First-principles data

Calculations on Hg on Si's site in 4H-SiC in P63mc (4H polytype, charge +1, spin 3/2, on the hexagonal site of Si, about C3v symmetry, nucleus: Si with 4 C at 1.88 to 1.89 Å, 3.36 Å from the atom with the most spin, mean of 3 alike) with r2SCAN on HSE06 geometries (remark: the isotropic part lacks core polarization) yield a ²⁹Si isotropic hyperfine coupling constant of 1.57 MHz and an axial component b of the ²⁹Si hyperfine tensor (A∥ = a + 2b) of -0.13 MHz.